Calculated properties

Q: What does r2SCAN+SOC give for Ag4Al3GaSe8 (space group P1) (remark: doubtful: it includes the strain energy of another functional's geometry)?
A: The energy relative to the composition-weighted average of AgAlSe$_2$ and AgGaSe$_2$ in their Pna21 forms is 0.722 meV atom⁻¹.

Task: estimate the MS-B86bl result for ordered AgAl$_{0.25}$Ga$_{0.75}$Se$_2$ (space group No. 1) (remark: doubtful: it includes the strain energy of another functional's geometry).
Answer: energy relative to the composition-weighted average of AgAlSe$_2$ and AgGaSe$_2$ in their Pna21 forms 0.719 meV atom⁻¹